Calculated properties

Li₂CuTeS₃I (Cm, monoclinic) by DFT-PBE → ⟨d_NN⟩ (Li site, 6-fold coordination) 2.806 Å
LiCrO₂ (C2/m, monoclinic) by DFT-PBEsol → ⟨d_NN⟩ (Li site, 6-fold coordination) 2.098 Å
double perovskite Ba₂LiReO₆ (Fm-3m, cubic) by DFT-PBE (remark: doubtful) → ⟨d_NN⟩ (Li site, 6-fold coordination) 2.204 Å